Computed values

| compound | space group | case | method | remark | result |
|---|---|---|---|---|---|
| AlHCl$_2$ adsorbed on the ZrAl$_3$(110) surface, D0₂₃ structure, Al-terminated | - | - | RPBE//rev-vdW-DF2 | the same calculation in rev-vdW-DF2 missed its lab check on binding energies | harmonic Gibbs free energy of adsorption at 10 Pa and 200 °C -0.20 eV; harmonic Gibbs free energy of adsorption at 10 Pa and 300 °C 0.06 eV; harmonic Gibbs free energy of adsorption at 10 Pa and 400 °C 0.32 eV |
| periclase (MgO) | - | Sc substituting for Mg adjacent to F substituting for O, charge +1, spin 1/2, about C2v symmetry, nucleus: F with 5 Mg at 2.08 to 2.24 Å and 1 Sc at 2.26 Å, part of the defect, 2.26 Å from the atom with the most spin | r2SCAN on HSE06 geometries | in a test radical the isotropic part was over 25% off the all-electron value | ¹⁹F isotropic hfc constant 47.2 MHz; anisotropic ¹⁹F hyperfine constant b (A∥ = a + 2b) 32.0 MHz |
| bare Co(0001) | - | ordered monolayer of the sulfonic acid C10H5F17O3S (R-SO3H → RSO3* + ½ H2, R = 1H,1H,2H,2H-perfluorodecyl), 3.81 molecules per nm², 2 per cell | optB88-vdW on rev-vdW-DF2 geometries | not checked against measurements; noisy by about 0.05 eV | work function Φ of the uncoated substrate 5.24 eV |
| GaAs | F$\bar{4}$3m | Sb on As's site at the As core of the Lomer edge dislocation, Burgers vector 1/2⟨110⟩, line along ⟨110⟩, glide plane (001), core structure: 5/7 ring, one defect per 16.0 Å of line | r²SCAN | this method missed its lab check in Si; the clean dislocation would itself be charged; the crystal between the cell's cores is strongly sheared | dislocation binding energy of the defect with charge 0, positive if attractive 0.41 eV |
| h-BN | P6$_3$/mmc | N vacancy adjacent to C substituting for B, at the measured lattice, charge +1, spin 1/2, about C2v symmetry, nucleus: B with 3 N at 1.42 to 1.48 Å, 2.42 Å from the atom with the most spin, mean of 2 alike | PBEsol on HSE06 geometries | - | a$_{iso}$(¹¹B) 24.6 MHz; axial part b of the boron-11 hyperfine tensor (where A∥ = a + 2b) 3.06 MHz; ¹¹B quadrupolar coupling constant C$_Q$ 3.35 MHz; net spin within the atom's Voronoi cell 0.025 electrons |
| clean InP(110) surface with an adsorbed Zn_3 cluster | - | putative global minimum, unreacted with the surface | r2SCAN+rVV10 | this method missed its lab check; may include a change of the surface itself | formation energy per metal atom (reference: bulk metal) 0.51 eV; cohesive energy per atom of the adsorbed cluster, including its bonding to the surface, vs. free atoms (positive = bound) 1.17 eV |
| β-Ga2O3 | C2/m | Ca on Ga's site next to a vacancy of Ga, on the Ga site with 4 O neighbours at a mean 1.84 Å and the Ga site with 6 O neighbours at a mean 2.00 Å, net spin 2 μB at charge 0 and 1 μB at charge -1 | DD-r2SCAN | the same atoms are lower as another defect; such values missed their lab check | vertical emission energy for radiative capture of an electron by the defect in charge state 0 1.61 eV; E$_{abs}$ for electron photoemission to the conduction band from q = -1 (vertical) 4.32 eV |
| Ru | P6$_3$/mmc | cleavage through a sheet of interstitial H in the (0001) plane, hydrogen sheet concentration 7.9/nm², equivalent to 1 in every 2 primitive planar cells, neutral supercell, split at an interlayer distance of 2.13 Å | r2SCAN+rVV10 on r2SCAN geometries | not checked against measurements | change in rigid work of separation per H atom relative to the pure crystal -1.01 eV; rigid-block cohesive strength estimated at the separation of maximum traction in r2SCAN 36.2 GPa; estimated change in peak cohesive stress (σ$_{max}$ − σ$_{max}$,pure)/σ$_{max}$,pure at the r2SCAN peak-traction opening -13.9 % |
| AP-stacked bilayer HfS$_2$ along the sliding path from AbC AcB to AbC BaC | - | ε$_{biaxial}$ = +2%, registry given bottom first, anions in caps | optB86b-vdW | not checked against measurements; this method probably binds layers somewhat too strongly | interlayer E$_{bind}$ 19.95 meV/Å²; sliding barrier ΔE 12.30 meV per unit cell; area-normalized sliding barrier 1.046 meV/Å² |
| rhombohedral LiNbO$_3$ | R3c | Mn substituting for Nb | DD-RSH-CAM | less sure for a partly filled d or f shell; a charge may not be stable; this method missed its lab check | ε(+2/+1) − E$_v$ 2.14 eV; E$_c$ − ε(+2/+1) 4.05 eV; ε(+1/0) − E$_v$ 2.22 eV; E$_c$ − ε(+1/0) 3.98 eV; ε(0/−1) − E$_v$ 2.35 eV; E$_c$ − ε(0/−1) 3.84 eV |
| H-terminated Si$_{0.5}$Ge$_{0.5}$(100)-(2×1) (one H per dimer atom) | - | Cl atom (in Cl3In; bonded to In, and to Si of the surface) of reacted InCl3 (inserted into a surface Ge-Si bond), adsorbate coverage of 0.82 per nm² | PBEsol ΔSCF on r2SCAN+rVV10 geometries | its lab check passed, but had no case like this; one random arrangement of the alloy; other products may be lower | Cl 2p3/2 BE (vs. E$_{vac}$ of the adsorbate-free surface, one-point calibration to experiment) 204.27 eV |
| bare NiAl(110) | - | ordered monolayer of the sulfonic acid C6H6O3S (R-SO3H → RSO3* + ½ H2, R = phenyl) | BEEF-vdW on rev-vdW-DF2 geometries | this kind of calculation missed its lab check | more stable of the coverages 3.46 and 4.33 by energy per molecule 3.46 molecules/nm² |
| TiN(111) with a full monolayer of NH in the next-layer N positions | - | reaction N-H* + BCl3 → N-BCl2* + HCl (first ligand exchange), surface supercell of 0.93 nm² | transition-state theory on RPBE//r2SCAN+rVV10 | r2SCAN+rVV10 missed its lab check on barriers; this method's largest rise lies between other states | log10(rate/s⁻¹) per free site from the gas at 1 Torr, 100 °C -10.4; log10(rate/s⁻¹) per free site from the gas at 1 Torr, 200 °C -7.9; log10(rate/s⁻¹) per free site from the gas at 1 Torr, 300 °C -6.1; log10(rate/s⁻¹) per free site from the gas at 1 Torr, 400 °C -4.9 |
| single gas-phase pair of neutral Ta and Hg atoms | - | classical trajectories on the repulsive branch of the lowest potential curve found, at the stated c.m. energy | scalar-relativistic ωB97M-V | not checked against measurements | momentum transfer cross-section σ$_{mt}$ at a collision energy of 100 eV 5.68 Å²; momentum transfer cross-section σ$_{mt}$ at a collision energy of 300 eV 3.73 Å²; momentum transfer cross-section σ$_{mt}$ at a collision energy of 1000 eV 2.23 Å²; momentum transfer cross-section σ$_{mt}$ at a collision energy of 3000 eV 1.31 Å² |
| MoO$_2$Cl$_2$/Si(111):OH, with each top-layer Si bonded to a single OH | - | 0.87 intact molecules per nm² | r2SCAN+rVV10 | the gap nearly closes, so it's sensitive to the cell and method; an idealized termination; at best metastable, as a reacted form is lower in r2SCAN+rVV10 | adsorption-induced change in vacuum level, ΔE$_{vac}$ 0.61 eV |
| amorphous In$_3$GaZn$_2$O$_8$ with an amorphous HfO$_2$ overlayer | - | added O atom (bonded to 1 Zn at 1.96 Å, 1 Hf at 2.08 Å and 1 In at 2.12 Å; 0.7 Å into the amorphous HfO2 from the interface) at interstitial O (charge -2; 0.7 Å into the amorphous HfO2 from the interface) in a stack | HSE06 | one small model of the interface; includes a wider rearrangement of the stack | ground-state IAO charge of O -0.98 e |
| Si$_3$N$_4$/GaN (polar faces) | - | N atom (bonded to 3 Si at 1.69 to 2.08 Å; 2.3 Å from the defect's centre; 3.1 Å into the amorphous Si3N4 from the interface at the N face (000-1) of GaN) at interstitial H (charge -1; 1.0 Å into the amorphous Si3N4 from the interface at the N face (000-1) of GaN) in a stack | PBEsol ΔSCF on HSE06 geometries | atoms' shifts narrowly missed their lab check; one small model of the interface | XPS binding-energy shift of N 1s from the same atom's defect-free value -1.55 eV; contribution of initial-state effects to the nitrogen 1s XPS shift compared with the same atom without the defect -1.59 eV; contribution of final-state screening to the nitrogen 1s XPS shift compared with the same atom without the defect 0.04 eV |
| MoN | Pnma | diffusion of interstitial F, at the highest saddle for in-plane diffusion in (100), F coordinated by 2 Mo and 4 N, host N displaced off lattice sites | r²SCAN | - | lower vibrational energy ħω of F perpendicular to the migration path (host atoms fixed) 70 meV; energy ħω of the higher of the two F modes transverse to the diffusion path (frozen lattice) 78 meV |
| H$_3$PO$_4$-mediated Ge–O bond scission in the GeO$_2$ model cluster GeCl(OH)$_2$-OGeH$_3$ in water | - | 3 extra explicit H2O, [etchant] = 1 M, associative pathway | ωB97M-V/SMD//B3LYP-D4 | this method missed its lab check | Gibbs free energy of the product complex relative to the separated reactants at 25 °C 22.9 kJ/mol |
| diffusion of the substitutional Ti–Al-vacancy pair along the Σ3 (112)[1$\bar{1}$0] STGB of CsCl-type IrAl | - | - | r²SCAN | not checked against measurements | activation energy for migration along [1$\bar{1}$0] 2.82 eV; activation energy for migration along [11$\bar{1}$] 3.73 eV; minimum migration barrier over directions, relative to the bulk value -0.86 eV; migration barrier in the easiest direction minus the bulk's, plus the segregation energy -0.80 eV |
| β-Si$_3$N$_4$(0001) with surface densities of 6.0 nm⁻² for NH$_2$ and 6.0 nm⁻² for NH | - | band of the symmetric N-H stretch of weakly hydrogen-bonded NH2 bonded to Si (2 modes per cell) at the reacting site after the step N-H* + HfBr4 → N-HfBr3* + HBr, simulation cell of 1.5 nm² | GGA-PBEsol | the product may have lower forms | average interatomic distance in the bonds that stretch 1.026 Å |
| amorphous InGaZnO_x (In/Ga/Zn molar ratio 1/3/2) | - | O atom (bonded to 1 Ga and 2 Zn; 3.07 Å from the defect) at an O vacancy (charge 0; the missing O was bonded to 2 Ga and 1 Zn; nearest metals Ga at 1.5 Å, Ga at 1.5 Å, Zn at 2.0 Å, Ga at 2.9 Å and Zn at 3.5 Å) | HSE06 on r2SCAN geometries | such values missed their lab check; a learned potential made the glass | ¹⁷O QCC (C_Q) 4.67 MHz |
| A-La$_2$O$_3$ | - | O vacancy adjacent to Si substituting for La, charge +3, on the O site with 6 La at 2.73 Å and the O site with 4 La at 2.37 to 2.45 Å, atom: Si with 4 O at 1.66 to 1.68 Å, part of the defect | PBEsol ΔSCF on r2SCAN geometries | such values missed their lab check; the frozen core may make Si's shifts 10 to 20% too large | Si 2p core-level binding energy shift relative to substitutional Si on the La site in charge state +1 0.16 eV |
| aqueous HF$_2$⁻ attack on the Si-H bond in SiH$_2$(CH$_3$)-H as a cluster model of hydrogen-rich SiC or SiCO | - | 3 extra explicit H2O, [etchant] = 1 M, associative pathway | r2SCAN-D4/SMD//B3LYP-D4 | this method missed its lab check; the change with temperature is unreliable | lg(k/s⁻¹) per bond from Eyring theory at 80 °C and c(etchant) = 1 mol/L -0.1 |
| α-cristobalite SiO$_2$(101) surface with 4.9 single silanol groups/nm² | - | reaction O-GaEt(OH)* + H2O → O-Ga(OH)2* + C2H6 (co-reactant's ligand exchange; following O-H* + GaEt3 → O-GaEt2* + C2H6 and then O-GaEt2* + H2O → O-GaEt(OH)* + C2H6; the grafted Ga is bonded to one O and one OH of the surface), simulation cell of area 1.63 nm² | HSE06-D3(BJ)//r2SCAN+rVV10 with a CCSD(T) cluster correction | not checked against measurements | reaction energy from separated reactants to separated products -0.03 eV; pre-desorption reaction energy E$_{rxn}$ (vs. separated reactants) -0.35 eV; volatile by-product desorption energy 0.31 eV |
| an O vacancy near the interface of La-doped HfO2/SiO2 on Si(001) | - | 4.8 Å into the amorphous HfO2 from interface 2, the first interface of SiO2 with HfO2, total charge 0, reaction: the O vacancy + H2 → 2 H on its cations | HSE06 + transition-state theory with a kT/h prefactor | one path at one site in one model; the reactants have a lower arrangement; not checked against measurements | log₁₀ of the forward reaction rate (s⁻¹) including zero-point energy at 125 °C 10.0; log₁₀ of the forward reaction rate (s⁻¹) including zero-point energy at 400 °C 11.4 |
| ordered In$_{0.25}$Al$_{0.75}$As | P$\bar{4}$3m | Cr substituting for Al, alloy with an ordered atomic arrangement | DD-RSH-CAM | this method missed its lab check on levels | 0–0 transition energy for electron capture starting from charge state 0 1.57 eV; reorganization energy for electron capture by the q = 0 defect 0.20 eV; average vibrational quantum for electron capture by a centre of charge 0 28 meV; S (Huang–Rhys, lower bound) for e⁻ capture at q = 0 7.1; classical electron capture barrier for charge state 0 2.39 eV; free-to-bound emission peak (radiative electron capture, initial q = 0) 1.37 eV |
| polar orthorhombic (Pca21) ZrO2 with Ga on 6.25% of the cation sites and compensating vacancies on 1.56% of the O sites | - | (001) film at -1% biaxial strain, one quasi-random Zr30Ga2O63 cell | r2SCAN+rVV10 | - | average bond length l$_{av}$ of Ga 1.963 Å |
| VAl$_3$ | I4/mmm | tI8 D0₂₂, shear loading on (001) toward [110], all other stresses relaxed | r²SCAN | run without spin, though a magnetic state lies lower at the highest stress; past the first instability in r2SCAN | strain energy at 21% shear strain 203.4 meV atom⁻¹; strain energy at 24.5% shear strain 261.5 meV atom⁻¹; strain energy at 28% shear strain 317.9 meV atom⁻¹ |
| N migration toward the Si-terminated (021) face of ZrSi$_2$ from below | - | lattice axes ordered c < a < b, the least strongly bound of 4.9 N/nm² adsorbed atoms (3 per cell), the others staying on the surface, from its preferred site 2.58 to 5.16 Å below the surface up to its preferred site in the top 2.58 Å | r2SCAN+rVV10 + harmonic transition-state theory on rescaled rev-vdW-DF2 geometries and vibrations | not checked against measurements; a lower route may have been missed | common logarithm of the first-order rate constant (s⁻¹) at 200 °C 7.0; common logarithm of the first-order rate constant (s⁻¹) at 300 °C 8.0; common logarithm of the first-order rate constant (s⁻¹) at 400 °C 8.8 |
| bixbyite In$_2$O$_3$ | - | C substituting for O, charge +3, spin 1/2, about C1 symmetry, nucleus: In with 6 O at 2.13 to 2.20 Å, 6.4 Å from the atom with the most spin | DD-PBE0 on HSE06 geometries | this charge is never the stable one | quadrupolar coupling constant C$_Q$ of ¹¹⁵In -117 MHz; net spin within the atom's Voronoi cell 0.004 electrons |
| Al(N(CH$_3$)$_2$)2(C5H5)_ads → Al(N(CH$_3$)$_2$)(C5H5)_ads + N(CH$_3$)$_2$_ads on the Al-terminated RuAl (100) surface | - | - | harmonic transition-state theory on r2SCAN+rVV10//rev-vdW-DF2 | the same calculation in rev-vdW-DF2 missed its lab check on barriers; an adsorbate's ring lies on the surface, and has nearly left its metal | log10 of the forward rate coefficient in s⁻¹ at 200 °C 3.5; log10 of the forward rate coefficient in s⁻¹ at 300 °C 5.3; log10 of the forward rate coefficient in s⁻¹ at 400 °C 6.5 |